{"formula": "tetragonal AlPt2Zn", "sg": "I4/mmm, tetragonal", "xc": "r2SCAN+rVV10", "density [g/cc]": 14.24, "formation energy with respect to competing phases [meV atom⁻¹]": 26, "E_coh [eV/atom]": 5.26, "DOS at the Fermi level [per eV per atom]": 0.20}
{"formula": "tetragonal Hf3Os2Sb2", "sg": "I4/mmm, tetragonal", "case": "(001) surface plane", "xc": "DFT (r2SCAN)", "specific surface energy [J m⁻²]": 0.05}
{"formula": "rhombohedral CaN2Sn", "sg": "R-3m, rhombohedral", "xc": "hybrid DFT (HSE06)", "ΔHf [eV/atom]": -0.42}
{"formula": "rhombohedral B2HfO6Sr", "sg": "R-3, rhombohedral", "xc": "DFT (r2SCAN)", "volume [Å^3/atom]": 12.1}
{"formula": "cubic Ir2MgS4", "sg": "Fd-3m, cubic", "xc": "r2SCAN+rVV10", "bulk modulus B [GPa]": 120}
{"formula": "monoclinic CdCuGeLiS4", "sg": "Pc, monoclinic", "xc": "DFT (r2SCAN)", "shear modulus [GPa]": 23, "modulus of elasticity in tension [GPa]": 60}
{"formula": "tetragonal Ge3O8SiSr12", "sg": "P42/nmc, tetragonal", "case": "(100) surface plane", "xc": "DFT (r2SCAN)", "specific surface energy [J m⁻²]": 0.96}
{"formula": "monoclinic BaSb3", "sg": "C2/m, monoclinic", "case": "(201) surface plane", "xc": "r2SCAN+rVV10", "specific surface energy [J m⁻²]": 0.57}
{"formula": "LaAsO4", "sg": "I41/amd", "xc": "hybrid DFT (HSE06)", "calculated E_gap [eV]": 6.16}
{"formula": "rhombohedral Mn3O18Te3Y2", "sg": "R-3c, rhombohedral", "case": "V_{O}⁰", "xc": "r2SCAN+rVV10", "vacancy-induced Δμ_tot [μB]": 0.00}
{"formula": "trigonal In4S9Sb2", "sg": "P-3c1, trigonal", "xc": "DD-r2SCANH with spin-orbit coupling", "calculated E_gap [eV]": 1.51}
{"formula": "tetragonal Ta4W5", "sg": "I4/mmm, tetragonal", "xc": "DFT (r2SCAN)", "bulk modulus B [GPa]": 262}
{"formula": "TlIn2F7", "sg": "Imm2", "case": "(001) surface", "xc": "r2SCAN+rVV10", "specific surface energy [J m⁻²]": 0.51}
{"formula": "monoclinic MnO3Si", "sg": "C2/c, monoclinic", "xc": "r2SCAN+U", "net spin moment [μB/atom]": 0.00}
{"formula": "cubic CoSe8Zn7", "sg": "F-43m, cubic", "xc": "hybrid DFT (HSE06)", "calculated E_gap [eV]": 2.59}
{"formula": "orthorhombic BiO7Y3", "sg": "Cmcm, orthorhombic", "case": "V_{O}⁰, O-rich", "xc": "hybrid DFT (HSE06)", "formation enthalpy [eV]": 1.69}
{"formula": "triclinic Mn3O12Se4", "sg": "P-1, triclinic", "xc": "r2SCAN+U+rVV10", "density [g/cc]": 4.22, "formation energy with respect to competing phases [meV atom⁻¹]": 42}
{"formula": "cubic Ba2GeO6Ti", "sg": "Fm-3m, cubic", "case": "(211) surface plane, another cut", "xc": "DFT (r2SCAN)", "specific surface energy [J m⁻²]": 1.58}
{"formula": "orthorhombic Br4PbRb2", "sg": "Pbam, orthorhombic", "xc": "r2SCAN+rVV10", "density [g/cc]": 4.36, "formation energy with respect to competing phases [meV atom⁻¹]": 11, "E_coh [eV/atom]": 3.13}
{"formula": "cubic Co3N4V", "sg": "P-43m, cubic", "xc": "DFT (r2SCAN)", "volume [Å^3/atom]": 10.3}
{"formula": "NaIr3GaAl2", "sg": "P4/nmm", "xc": "r2SCAN+rVV10", "ΔHf [eV/atom]": -0.65}
{"formula": "cubic B6Y", "sg": "Pm-3m, cubic", "measured": "density 3.72 g/cm³ (cubic, theoretical density)", "xc": "DFT (r2SCAN)", "density [g/cc]": 3.73, "formation energy with respect to competing phases [meV atom⁻¹]": 13, "E_coh [eV/atom]": 6.36, "DOS at the Fermi level [per eV per atom]": 0.11}
{"formula": "tetragonal BiInO3", "sg": "I4/m, tetragonal", "xc": "DFT (r2SCAN)", "net spin moment [μB/atom]": 0.00}
{"formula": "orthorhombic Gd3NO5Ti", "sg": "Cmc21, orthorhombic", "case": "(221) surface plane", "xc": "DFT (r2SCAN)", "remark": "may be polar", "specific surface energy [J m⁻²]": 1.24}